## HfSiO4 (I41/amd), vacancy of Hf, charge +1, spin 1/2, about C1 symmetry, nucleus: Hf with 8 O at 2.11 to 2.29 Å, 4.22 Å from the atom with the most spin
HSE06 results
remark: the state is in doubt; the isotropic part lacks core polarization
¹⁷⁷Hf Fermi contact hyperfine interaction: -1.31 MHz
b(¹⁷⁷Hf) in A∥ = a + 2b: 0.14 MHz

## monoclinic HfO₂ (P2₁/c), V_O, charge +1, spin 1/2, on the O site with 3 Hf at a mean 2.08 Å, about C1 symmetry, nucleus: Hf with 6 O at 2.03 to 2.22 Å, 3.44 Å from the atom with the most spin
PBEsol on HSE06 geometries results
remark: hardly checked against measurements for such a metal; the orbital term is left out, and may be large; the isotropic part lacks core polarization
¹⁷⁷Hf Fermi contact hyperfine interaction: 67.2 MHz
b(¹⁷⁷Hf) in A∥ = a + 2b: 9.15 MHz

## ordered Hf₀.₅Zr₀.₅O₂ (Pc), Hᵢ–F_O center, polar orthorhombic phase, Hf and Zr in alternate (001) planes, charge +1, spin 1/2, on the O site with 1 Hf and 2 Zr at a mean 2.11 Å, about C1 symmetry, nucleus: Hf with 7 O at 2.05 to 2.24 Å, 3.4 Å from the atom with the most spin
r²SCAN on HSE06 geometries results
remark: hardly checked against measurements for such a metal; this charge is never the stable one; the isotropic part lacks core polarization
¹⁷⁷Hf Fermi contact hyperfine interaction: 22.4 MHz
b(¹⁷⁷Hf) in A∥ = a + 2b: -0.82 MHz